Ga3BN2As2 (Pm) | r²SCAN | avg. 1NN shell distance (B site): 1.537 Å
B5NPSb3 (Cm) | r²SCAN | avg. 1NN shell distance (B site): 2.060 Å
Ga2BNAs2 (P3m1) | r²SCAN (remark: doubtful: the result may have an error that comes from the set-up or the analysis) | avg. 1NN shell distance (B site): 2.011 Å